DFT results

Compound	Theory	Remark	Result
NbC-gated GaN with a 10-monolayer nitride barrier (layer sequence 9×Al, 1×Ga) and In in channel monolayer 3 at strain ε = −2.4%	PBE	planes in order from the GaN	sheet carrier concentration 15.1 10¹²/cm²; average potential barrier height 2.22 eV; minimum nitride-plane buckling 0.61 Å; two-dimensional electron gas (2DEG) depth 6.00 Å; sub-band splitting 1.15 eV
Hf/AlN/GaN heterostructure under −1.6% strain with a six-monolayer barrier and In in monolayer 2 of the channel	DFT (PBEsol)	planes in order from the GaN	sheet carrier concentration 16.7 10¹²/cm²; minimum nitride-plane buckling 0.59 Å; two-dimensional electron gas (2DEG) depth 3.66 Å; sub-band splitting 0.968 eV
Zr on nitride planes Al·Al·Al·Al·Ga·Ga·Ga on GaN at +0.5% strain, In in channel plane 4	PBE	planes in order from the GaN	sheet carrier concentration 7.83 10¹²/cm²; minimum nitride-plane buckling 0.58 Å; two-dimensional electron gas (2DEG) depth 8.08 Å; sub-band splitting 0.931 eV
TiC/13 ML AlN/GaN at −2.4% strain with In in channel monolayer 2	LDA	planes in order from the GaN	sheet carrier concentration 17.4 10¹²/cm²; average potential barrier height 2.49 eV; minimum nitride-plane buckling 0.58 Å; two-dimensional electron gas (2DEG) depth 3.49 Å; sub-band splitting 1.09 eV
NbN/13 ML AlN/GaN at +0% strain with In in channel monolayer 2	LDA	planes in order from the GaN	sheet carrier concentration 41.2 10¹²/cm²; average potential barrier height 1.71 eV; minimum nitride-plane buckling 0.53 Å; two-dimensional electron gas (2DEG) depth 3.34 Å; sub-band splitting 0.885 eV
TiN contact on −1.3%-strained GaN with a 10 ML AlN interlayer and In in channel plane 2	DFT (PBEsol)	planes in order from the GaN	sheet carrier concentration 21.8 10¹²/cm²; average potential barrier height 1.87 eV; minimum nitride-plane buckling 0.58 Å; two-dimensional electron gas (2DEG) depth 3.59 Å; sub-band splitting 0.962 eV
Ti on nitride planes Al·Al·Al·Al·Al·Al·Al·Al·Al·Al·Al on GaN at −2.1% strain, In in channel plane 2	DFT (PBEsol)	planes in order from the GaN	sheet carrier concentration 38.5 10¹²/cm²; average potential barrier height 1.49 eV; minimum nitride-plane buckling 0.59 Å; two-dimensional electron gas (2DEG) depth 3.52 Å; sub-band splitting 1.08 eV
TaC on twelve Al–N bilayers on +0%-strained GaN with In in plane 2 of the channel	LDA	planes in order from the GaN	sheet carrier concentration 25.0 10¹²/cm²; average potential barrier height 2.13 eV; minimum nitride-plane buckling 0.54 Å; two-dimensional electron gas (2DEG) depth 3.44 Å; sub-band splitting 0.846 eV
Sc/AlN/GaN heterostructure under +0% strain with a six-monolayer barrier and In in monolayer 6 of the channel	PBE	planes in order from the GaN	sheet carrier concentration 22.7 10¹²/cm²; average potential barrier height 1.36 eV; minimum nitride-plane buckling 0.58 Å; two-dimensional electron gas (2DEG) depth 11.9 Å; sub-band splitting 0.691 eV